Simulation summary

Calculations on rhombohedral MgB in R-3m, No. 166 with DFT-LDA yield a V/N of 12.1 Å3/atom.
With PET-MAD-S 1.6 (machine-learned potential), we obtain for RaAg2Cl6 in Immm a V/N of 27.6 Å3/atom.